First-principles data

Crystal, Symmetry, Case, Method, Result
calcium magnesium oxide Ca2MgO3, Immm, under 4.5 GPa pressure, r2SCAN+D4, "lowest zone-center optical phonon frequency (negative if imaginary) 97.55 cm-1; orientationally averaged electronic relative permittivity ε_r,∞ 3.444; long-wavelength index of refraction (isotropic average) 1.856"
Pb6CdSe7, I4/mmm, -, r2SCAN, lowest zone-center optical phonon frequency (negative if imaginary) -52.64 cm-1